Calculated properties

Task: estimate the scalar-relativistic PBE0 result for an isolated system of one neutral tungsten atom and one neutral iridium atom (state: lowest found, energy reference: free atoms) (remark: not checked against measurements; lacks spin-orbit coupling, which matters here).
Answer: E_int at R = 1.1 Å 171.3 eV, E_int at R = 1.2 Å 102.7 eV, E_int at R = 1.3 Å 60.34 eV, E_int at R = 1.4 Å 34.15 eV, E_int at R = 1.5 Å 18.03 eV and E_int at R = 1.6 Å 8.173 eV

Task: estimate the scalar-relativistic Hartree-Fock result for an isolated system of one neutral sulfur atom and one neutral technetium atom (state: lowest found, energy reference: free atoms) (remark: not checked against measurements).
Answer: E_int at R = 0.25 Å 7510.3 eV, E_int at R = 0.3 Å 4944.6 eV, E_int at R = 0.35 Å 3450.2 eV, E_int at R = 0.4 Å 2439.8 eV, E_int at R = 0.45 Å 1737.1 eV and E_int at R = 0.5 Å 1271.1 eV

Task: estimate the scalar-relativistic LDA result for an isolated pair of neutral Zr and Te atoms (lowest electronic state found, relative to the separate atoms) (remark: not checked against measurements).
Answer: E_int at R = 0.8 Å 602.7 eV, E_int at R = 0.9 Å 377.5 eV, E_int at R = 1 Å 246.8 eV, E_int at R = 1.1 Å 165.5 eV, E_int at R = 1.2 Å 112.0 eV and E_int at R = 1.3 Å 75.59 eV

Q: What does scalar-relativistic LDA give for an isolated system of one neutral titanium atom and one neutral indium atom (state: lowest found, energy reference: free atoms) (remark: not checked against measurements)?
A: The E_int at R = 0.25 Å is 10993.6 eV, the E_int at R = 0.3 Å is 7144.8 eV, the E_int at R = 0.35 Å is 4807.5 eV, the E_int at R = 0.4 Å is 3363.9 eV, the E_int at R = 0.45 Å is 2429.4 eV and the E_int at R = 0.5 Å is 1805.3 eV.

Q: What does scalar-relativistic LDA give for an isolated pair of neutral In and W atoms (lowest electronic state found, relative to the separate atoms) (remark: not checked against measurements; lacks spin-orbit coupling, which matters here)?
A: The E_int at R = 1.1 Å is 172.4 eV, the E_int at R = 1.2 Å is 112.6 eV, the E_int at R = 1.3 Å is 74.06 eV, the E_int at R = 1.4 Å is 48.31 eV, the E_int at R = 1.5 Å is 31.31 eV and the E_int at R = 1.6 Å is 20.08 eV.

Task: estimate the scalar-relativistic MP2 result for an isolated pair of neutral F and Br atoms (lowest electronic state found, relative to the separate atoms) (remark: not checked against measurements).
Answer: E_int at R = 0.15 Å 10464.0 eV, E_int at R = 0.2 Å 6060.2 eV, E_int at R = 0.25 Å 3889.0 eV, E_int at R = 0.3 Å 2562.0 eV, E_int at R = 0.35 Å 1739.9 eV and E_int at R = 0.4 Å 1218.4 eV

Q: What does scalar-relativistic Hartree-Fock give for an isolated system of one neutral sodium atom and one neutral palladium atom (state: lowest found, energy reference: free atoms) (remark: not checked against measurements)?
A: The E_int at R = 0.5 Å is 990.2 eV, the E_int at R = 0.6 Å is 555.1 eV, the E_int at R = 0.7 Å is 332.8 eV, the E_int at R = 0.8 Å is 208.2 eV, the E_int at R = 0.9 Å is 133.1 eV and the E_int at R = 1 Å is 85.89 eV.

Task: estimate the scalar-relativistic Hartree-Fock result for an isolated system of one neutral fluorine atom and one neutral iridium atom (state: lowest found, energy reference: free atoms) (remark: not checked against measurements).
Answer: E_int at R = 0.5 Å 1024.2 eV, E_int at R = 0.6 Å 552.0 eV and E_int at R = 0.7 Å 306.5 eV

Task: estimate the scalar-relativistic r2SCAN result for an isolated system of one neutral chlorine atom and one neutral bromine atom (state: lowest found, energy reference: free atoms) (remark: not checked against measurements).
Answer: E_int at R = 1.8 Å -0.625 eV and E_int at R = 2 Å -2.215 eV

Q: What does scalar-relativistic CCSD(T) give for an isolated system of one neutral sodium atom and one neutral niobium atom (state: lowest found, energy reference: free atoms) (remark: not checked against measurements)?
A: The E_int at R = 1.2 Å is 38.34 eV, the E_int at R = 1.3 Å is 25.40 eV, the E_int at R = 1.4 Å is 16.82 eV and the E_int at R = 1.5 Å is 11.19 eV.

Q: What does scalar-relativistic ωB97M-V give for an isolated pair of neutral Ge and Kr atoms (lowest electronic state found, relative to the separate atoms) (remark: not checked against measurements)?
A: The E_int at R = 0.6 Å is 1053.6 eV, the E_int at R = 0.7 Å is 585.6 eV, the E_int at R = 0.8 Å is 343.1 eV, the E_int at R = 0.9 Å is 213.6 eV, the E_int at R = 1 Å is 139.3 eV and the E_int at R = 1.1 Å is 93.36 eV.

Task: estimate the scalar-relativistic Hartree-Fock result for the Mn + Mn system (two neutral atoms in free space) (state: lowest found, energy reference: free atoms) (remark: not checked against measurements).
Answer: E_int at R = 0.2 Å 11470.6 eV, E_int at R = 0.25 Å 6961.2 eV, E_int at R = 0.3 Å 4455.0 eV, E_int at R = 0.35 Å 3009.2 eV, E_int at R = 0.4 Å 2130.4 eV and E_int at R = 0.45 Å 1547.2 eV

Task: estimate the scalar-relativistic Hartree-Fock result for an isolated system of one neutral argon atom and one neutral iron atom (state: lowest found, energy reference: free atoms) (remark: not checked against measurements).
Answer: E_int at R = 3 Å 0.355 eV

Task: estimate the scalar-relativistic CCSD(T) result for an isolated system of one neutral iodine atom and one neutral osmium atom (state: lowest found, energy reference: free atoms) (remark: not checked against measurements; lacks spin-orbit coupling, which matters here).
Answer: E_int at R = 2 Å 1.193 eV, E_int at R = 2.2 Å -1.434 eV and E_int at R = 2.4 Å -2.216 eV

Q: What does scalar-relativistic LDA give for an isolated system of one neutral magnesium atom and one neutral strontium atom (state: lowest found, energy reference: free atoms) (remark: not checked against measurements)?
A: The E_int at R = 1.1 Å is 68.52 eV, the E_int at R = 1.2 Å is 48.62 eV, the E_int at R = 1.3 Å is 34.37 eV, the E_int at R = 1.4 Å is 24.49 eV, the E_int at R = 1.5 Å is 17.71 eV and the E_int at R = 1.6 Å is 13.08 eV.

Task: estimate the scalar-relativistic LDA result for an isolated pair of neutral V and Cs atoms (lowest electronic state found, relative to the separate atoms) (remark: not checked against measurements).
Answer: E_int at R = 0.7 Å 638.1 eV, E_int at R = 0.8 Å 401.0 eV, E_int at R = 0.9 Å 262.3 eV, E_int at R = 1 Å 172.3 eV, E_int at R = 1.1 Å 112.5 eV and E_int at R = 1.2 Å 75.32 eV